Q: What does rev-vdW-DF2 give for a 2D sheet of α-tin monoselenide (3-layer) (remark: doubtful)?
A: The cleaving energy is 0.5 J/m2.

Task: estimate the LDA result for a neutral Sr vacancy in trigonal CaSr<sub>2</sub>F<sub>6</sub> (space group No. 164) (supercell of 36 atoms).
Answer: calculated maximum gap around the Fermi energy 7.044 eV and calculated energy gap between occupied and unoccupied states 0.000 eV

Q: What does LDA give for a 2D sheet of orthorhombic carbon (space group No. 69) (layer count 1)?
A: The cleaving energy is 0.1 J/m2.

Q: What does MACE-MPA-0 (machine-learned potential) give for orthorhombic Ga<sub>2</sub>In<sub>2</sub>P<sub>3</sub>As (space group No. 35)?
A: The Debye temperature from elastic wave velocities is 306.5 K.

Task: estimate the PBEsol result for a neutral Li interstitial in Sc2GaN3 (space group P-3m1) (under -0.5% of biaxial strain in the (0001) plane ({111} on the underlying cubic axes), 24-atom cell, from the pure elements).
Answer: E<sub>f</sub> 2.3 eV

Q: What does HSE06@PBE give for monoclinic BaSeS (space group No. 9)?
A: The calculated direct gap E<sub>g</sub>,dir is 2.063 eV.

Q: What does PET-OMat-S (machine-learned potential) give for tetragonal Y<sub>2</sub>PN (space group No. 123)?
A: The volume per atom is 19 A^3/atom.

Q: What does PBEsol give for tetragonal indium bismuthide(100) surface (space group No. 129) (12.2-Å-thick slab) (remark: doubtful)?
A: The mean density of states in a window of roughly ±0.2 eV centred on E<sub>F</sub> is 0.537 states/eV per atom.